DFT results

* SrTl2O2 [#166], Hg_Tl, site fraction 1/14: r2SCAN+D3(BJ) total spin magnetic moment of the cell 1 μ_B, largest local spin magnetic moment μ_spin 0.186 μ_B
* TiNbRuAl5 [#123]: optB88-vdW average DOS within approximately ±0.4 eV of the Fermi level 0.666 states/eV per atom
* Zr3TiCu2Au6 [#107]: r2SCAN meta-GGA volume per atom 17.6 Å³ per atom
* Ti4CuGaN2 (11-20) surface [#187], slab thickness = 5.9 Å: r2SCAN meta-GGA E_surf 2.12 J m⁻²